Mo2Al in P-3m1, (10-11) surface, 8.8 Å film by EAM (force field) -> specific surface energy 2.24 J/m2
WTi2VC4 in C2/m, (010) surface, 7.5 Å film by DFT-LDA -> calculated band gap 0.00 eV
Mo3TiS6Se2 in Pmm2, neutral molybdenum antisite on the titanium site (MoTi), 48-atom cell by rVV10 -> density of states within about 0.4 eV of the Fermi energy 0.311 states/eV per atom
Ga2Al2N3P in R3m, neutral N-on-P antisite, 32-atom cell, from the pure elements by MACE-MPA-0 (machine-learned potential) -> E_f -0.68 eV
ordered K0.5Rb0.5Co2Se2 in Cmmm by AM05 -> density of states within about 0.4 eV of the Fermi energy 0.868 states/eV per atom, spin polarization ratio near the Fermi energy 22.10 %, largest atomic spin magnetic moment 0.771 μB
ScSbSe2Te, atomically thin sheet by MVS (remark: doubtful) -> electron affinity 3.84 eV
(110) AuY2Mg surface in P4/mmm, 5.2 Å film by mBEEF -> density of states within about 0.2 eV of the Fermi energy 1.157 states/eV per atom
(100) Rh2ScSi2 surface in I4/mmm, 5.9 Å film by r2SCAN+rVV10 -> density of states within about 0.2 eV of the Fermi energy 0.474 states/eV per atom
PtCaBa in P4/nmm by optPBE-vdW (remark: doubtful) -> density of states within about 0.2 eV of the Fermi energy 0.508 states/eV per atom
NbW4 in C2/m, (110) surface, 4.2 Å film by optB88-vdW -> workfunction 4.67 eV
ordered GaSe0.75S0.25 in Pmc21, atomically thin sheet, 2 layers by rVV10 -> cleaving energy 0.32 J/m2
tetragonal strontium molybdate, ruthenium-for-strontium substitution (RuSr), 1 in 4 by HSE -> calculated energy separation between the highest filled and lowest empty states 2.551 eV, total magnetization of the cell 4 μB, largest atomic spin magnetic moment 3.342 μB